Crystal & Space group & experimental value & Theory & Mass density [g/cm3] & Signed distance to the hull of all other phases (positive above) [meV atom⁻¹] & E_coh per atom [eV/atom] \\
\hline
cesium hexafluorostannate (Cs2SnF6) & P-3m1, no. 164 & - & r2SCAN+rVV10 & 4.96 & -73 & 4.22 \\
silver bismuth telluride (AgBiTe2) & P3m1, no. 156 & AgBiTe2 (phase not stated): density = 8.14 g/cm³ (X-ray density) & r2SCAN+rVV10 & 7.50 & 27 & 2.85 \\